First-principles data

crystal  space group  case  functional  remark  result
brookite TiO2 with 2 Ba for Ti and 2 O vacancies in 8 formula units  -  lowest arrangement found, stress-free, space group Pc  r2SCAN+rVV10  not checked against measurements; the brookite cell is probably only metastable; the brookite cell is partly reconstructed; the brookite cell's phonons weren't tested  shortest lattice constant 5.603 Å; middle lattice constant 5.740 Å; longest lattice constant 10.072 Å; volume per formula unit 40.35 Å³; largest displacement from an ideal site 1.26 Å
HfO2 with the monoclinic P21/c structure, Cd acceptors on 6.25% of the cation sublattice, O-site vacancies (3.12%) providing charge compensation  -  σ = 0, single SQS configuration, Hf30Cd2O62  DFT (LDA)  not checked against measurements  calculated band gap (counting any defect levels) 3.16 eV
monoclinic HfO2(-111) hydroxylated to 2.3 bridged and 2.3 terminal OH groups/nm²  -  C atom (in C3H5O2; bonded to 2 O and C) of reacted EtCOOH (split into C3H5O2 (on Hf) and H (on O)), areal coverage of 0.76 per square nanometer  r2SCAN on r2SCAN+rVV10 geometries  other products may be lower  Bader charge of C (ground state) 1.64 e
Mg2Ga5  I4/mmm, no. 139  r²SCAN geometry  LAK + Boltzmann transport with a constant mean free path  not checked against measurements  transverse orbital magnetoresistance Δρ/ρ (averaged over three axes, with field times mean free path at 100 T nm) 3.2 %; transverse orbital magnetoresistance Δρ/ρ (averaged over three axes, with field times mean free path at 1000 T nm) 66 %; longitudinal orbital magnetoresistance Δρ/ρ (averaged over three axes, with field times mean free path at 100 T nm) 1.3 %; longitudinal orbital magnetoresistance Δρ/ρ (averaged over three axes, with field times mean free path at 1000 T nm) 22 %
TiN(111) covered by 2/3 ML O + 1/3 ML OH, both on the N sites that continue the bulk lattice  -  F atom (in F2N; bonded to N, and to Ti of the surface) of reacted NF3 (split into F2N (on Ti) and F (on Ti)), areal coverage of 1.08 per square nanometer  PBEsol ΔSCF on r2SCAN+rVV10 geometries  its lab check passed, but had no case like this; an idealized termination; other products may be lower  core-level F 1s binding energy (from the Fermi level, calibrated to one measured line) 685.66 eV
NbBr5 adsorbed on the Si-terminated NbSi2(10-12) surface  -  -  detailed balance with unit sticking on optB88-vdW//rev-vdW-DF2  the same calculation in rev-vdW-DF2 missed its lab check on binding energies; some starts fell apart, so it may be short-lived  log10 of the desorption rate constant in s⁻¹ (200 °C) -10.2; log10 of the desorption rate constant in s⁻¹ (300 °C) -5.3; log10 of the desorption rate constant in s⁻¹ (400 °C) -1.9
(0001) surface of β-Si3N4 with 6.0 NH2 nm⁻² and 6.0 NH nm⁻²  -  etch step (*N)SiF3 + NH3(g) → *NH + SiF3(NH2)(g) (NH3 breaking the last Si-N back bond; once the site has reacted with 2 HF), A = 1.50 nm² per surface cell  HSE06-D3(BJ)//r2SCAN+rVV10  not checked against measurements; the by-product is still bonded  reaction energy (from the separated reactants to the adsorbed products, before desorption) -0.28 eV; desorption energy of the gaseous product 0.48 eV
an intermediate of the gas-phase ligand exchange ZnCl2 + AlI3 → ZnClI + AlClI2  -  singlet, with both the old and the new bonds  ωB97X-D3(BJ)  -  Al-Cl distance (bond that the reaction forms) 2.18 Å; Al-Cl Mayer bond order (bond that the reaction forms) 0.89
Cl⁻ production by DEA to gas-phase GeF3Cl with GeF3 as the neutral fragment  -  -  B2GP-PLYP-D3(BJ)//ωB97X-D3(BJ)  not checked against measurements  thermochemical threshold energy at 0 K 0.46 eV
Cl adatom on free-standing monolayer InSe  -  -  r2SCAN+rVV10  not checked against measurements  binding energy of the free neutral atom to the sheet (positive if bound) 1.41 eV
freestanding Hf0.5Zr0.5O2 membrane with (101) faces and 5 cation layers, derived from the tetragonal P42/nmc polymorph  -  indexed using lattice parameters 3.6, 3.6 and 5.2 Å, alternating planes of hafnium and zirconium, uptake of 4 HF per 45 Å² cell on each face  LDA on r2SCAN+rVV10 geometries  not checked against measurements; it may have no barrier to the lower form; only metastable  surface energy (mean of both faces, relative to the crystal and free HF at 0 K) -1.15 J/m2; energy relative to the bulk monoclinic (P21/c) phase and free HF at 0 K -238.8 meV per cation; energy change from the bare film (per HF taken up, negative if favorable) -1.824 eV
CHNH_ads on ruthenium (10-15)  -  -  rev-vdW-DF2  -  shortest bond from adsorbate C to surface Ru 2.10 Å; shortest bond from adsorbate H to surface Ru 1.93 Å; shortest bond from adsorbate N to surface Ru 2.12 Å; C-H bond length within the adsorbate 1.18 Å; C-N bond length within the adsorbate 1.42 Å; N-H bond length within the adsorbate 1.03 Å
threefold-coordinated (sp²) amorphous BN  -  one Cl2 molecule, most stable location in one simulation box, center-to-nearest-atom distance in undisturbed glass: 3.02 Å, shortest contact: Cl···N 2.34 Å  r2SCAN on r2SCAN+rVV10 geometries  not checked against measurements; the glass is a bond-switching model; for the intact gas, which may also react with the glass  solution energy (from the free gas, negative if bound) -0.20 eV
wurtzite GaN  P63mc  B on Ga's site, net spin 1 μB at charge +1 and 0 μB at charge 0  DFT-r2SCAN  one charge would lose its carrier to a band; from an extrapolated curve; such barriers missed their lab check, and real ones can be far lower  Marcus capture barrier (electron capture at charge +1) 0.67 eV; classical capture barrier from the configuration-coordinate curves (hole capture at charge 0) 0.61 eV; Marcus capture barrier (hole capture at charge 0) 0.51 eV
the reaction MoO(NH)Cl2* → MoO(HCl)NCl* on Mo/N-terminated β-Mo2N(001)  -  -  RPBE//rev-vdW-DF2  the top lies below the separated reactants or products  activation barrier from the adsorbed reactant 1.95 eV
amorphous multicomponent oxide with In, Ga and Zn cations in a mole ratio of 10:1:1  -  In atom (bonded to 6 O at 2.11 to 2.30 Å) (the higher in coupling of 2 such), defect-free, melt-quenched sample 3  r2SCAN with semicore states  such values missed their lab check, which had only other elements; a learned potential made the glass  quadrupole coupling C_Q of ¹¹⁵In 178 MHz
P21/c-ZrO2  -  lattice-matched to the polar phase's (001) plane under -1% biaxial strain, in its own preferred orientation by energy  r2SCAN+rVV10  -  density 5.953 g/cm³; effective polar phonon frequency 360 cm-1
gaseous BiF5⁺  -  doublet, cation of: bismuth pentafluoride  ωB97X-D3(BJ)  -  zero-point energy 0.231 eV; lowest harmonic wavenumber 26 cm-1; highest harmonic wavenumber 690 cm-1
Si  -  nearest-neighbor B(Si)–Ga(Si) pair, lowest-energy structure taken separately for each charge  DD-r2SCAN  the spin is unsure  lowest principal value of the elastic dipole (positive if it expands the crystal) (charge 0) -8.8 eV; middle principal value of the elastic dipole (positive if it expands the crystal) (charge 0) -2.8 eV; highest principal value of the elastic dipole (positive if it expands the crystal) (charge 0) -2.8 eV
gas-phase reaction HfI4 + HF → HfFI3 + HI  -  -  transition-state theory on r2SCAN-D4//PBE0-D3(BJ)  not checked against measurements; the barrier from the reactants' complex may be much higher  log10 of the rate per molecule in s⁻¹ under 100 Pa of the co-reactant (200 °C) 4.0; log10 of the rate per molecule in s⁻¹ under 100 Pa of the co-reactant (300 °C) 3.9; log10 of the rate per molecule in s⁻¹ under 100 Pa of the co-reactant (400 °C) 3.9
amorphous multicomponent oxide with In, Ga and Zn cations in a mole ratio of 2:2:1  -  O atom (neighbours Ga at 1.80 Å (which has 4 O), Zn at 1.96 Å (4 O), In at 2.16 Å (6 O); H at 2.27 Å; 2.28 Å from the defect) at interstitial H (charge -1; as H on metal; nearest metals In at 1.8 Å, In at 2.0 Å, Ga at 2.8 Å, In at 3.1 Å and Zn at 3.2 Å)  HSE06 on r2SCAN geometries  such values missed their lab check; a learned potential made the glass; usually not the lowest form at this charge  quadrupole coupling C_Q of ¹⁷O 6.11 MHz; field-gradient asymmetry η 0.37
reaction RhCl(CO)2(g) + 4/3 Al(CH3)3(g) → RhAl(s) + 1/3 AlCl3(g) + 2 CO(g) + 4 CH3(g)  -  -  RPBE//rev-vdW-DF2  this method missed its lab check, putting depositions too far uphill  electronic reaction energy 4.39 eV; reaction free energy with each gas at 1 bar (200 °C) 1.59 eV; reaction free energy with each gas at 1 bar (300 °C) 1.09 eV; reaction free energy with each gas at 1 bar (400 °C) 0.60 eV
AlN  P63mc, no. 186  N-site vacancy at the core of an a-type threading edge dislocation, Burgers vector 1/3⟨11-20⟩, line along [0001], glide plane (1-100), core structure: 4 ring, one defect per 10.0 Å of line  DFT-r2SCAN  not checked against measurements  transition level above the bulk valence band (+3/+2, at the core) 0.64 eV; transition level above the bulk valence band (+2/+1, at the core) 1.72 eV; transition level above the bulk valence band (+1/0, at the core) 2.45 eV; transition level above the bulk valence band (0/-1, at the core) 2.95 eV; transition level above the bulk valence band (+3/+2, in the bulk) 0.15 eV; transition level above the bulk valence band (+2/+1, in the bulk) 0.39 eV
Mg5Tl2  Ibam, no. 72  unit cell chosen so that c < a < b  DFT-r2SCAN  -  lattice constant a 7.295 Å; lattice constant b 14.104 Å; lattice constant c 6.243 Å
Cl_Se in free-standing puckered monolayer SnSe  -  -  r2SCAN+rVV10  -  most stable charge with Fermi level in mid gap 1 e
free-standing brookite TiO2 nanosheet with (001) faces and 6 cation layers  -  top and bottom surfaces each with 1 H2O added per 50 Å², Miller indices of the 9.2 × 5.4 × 5.1 Å cell  PBEsol on r2SCAN+rVV10 geometries  not checked against measurements; these methods wrongly put other TiO2 phases below rutile  energy relative to the bulk rutile (P42/mnm) phase and free H2O at 0 K 125.7 meV per cation; energy of the crystal that it was cut from relative to the bulk rutile (P42/mnm) phase -41.9 meV per cation
the gas-phase dissociative ionization e⁻ + SbClBr → SbCl + Br⁺ + 2 e⁻  -  -  CCSD(T)//ωB97X-D3(BJ)  not checked against measurements  thermochemical threshold energy at 0 K 14.28 eV
(110)-oriented germanium with hydrogen surface termination outside the reaction site  -  band of the Si-H stretch of SiH2 bonded to C and Ge (2 modes per cell) at the reacting site after the step SiH3CH3(g) → SiH2CH3* + H* (at two bonded surface atoms (bare Ge and bare Ge)), A_cell = 1.4 nm²  r2SCAN+rVV10  the product may have lower forms  harmonic wavenumber (intensity-weighted mean) 2190 cm-1; anharmonic wavenumber (Morse estimate) 2113 cm-1; harmonic wavenumber with D in place of H 1572 cm-1
clean Cu(111) surface  -  reaction AlMe2(OiPr) → AlMe(OiPr)* + Me* (AlMe2(OiPr) = isopropoxodimethylaluminium) at a full inhibitor layer of acetylacetone (enol) (bound by Hacac → C5H7O2* + ½ H2; 2.7 per nm²), lateral cell area 1.48 nm², under 10 Pa of gas  transition-state theory on optB88-vdW//r2SCAN+rVV10  not checked against measurements; from a constrained structure, not a true saddle; the inhibitors move aside, over an unknown barrier; the product can fall back, so it assumes a further step that takes 1 s; the top may be a constrained point on the way into the layer; with estimated vibrations  log10 of the net rate per site in s⁻¹, ignoring competing reactions (150 °C) -4.4; log10 of the net rate per site in s⁻¹, ignoring competing reactions (250 °C) -2.9; log10 of the net rate per site in s⁻¹, ignoring competing reactions (350 °C) -4.4
reaction Mo((CH3)3CN)2(N(CH3)2)2* + O* → Mo(CH3C(CH2)(CH3)N)((CH3)3CN)(N(CH3)2)2* + OH* on Mo(110)  -  -  rev-vdW-DF2  this method puts whole depositions too far uphill  reaction energy (each species adsorbed separately) 0.72 eV
gaseous nPrSH  -  name: 1-propanethiol  ωB97M-V//ωB97X-D3(BJ)  the ion is at best metastable  S 3p share of the extra electron's orbital in the fragmented anion 94 %; root-mean-square radius of the extra electron's orbital in the fragmented anion 1.6 Å
NiSi2  Fm-3m  Si vacancy  DFT-r2SCAN  this method missed its lab check on diffusion in compounds; which defect holds an off-stoichiometry is unsure  activation energy of diffusion, formation plus migration (stoichiometric crystal at 300 °C) 2.00 eV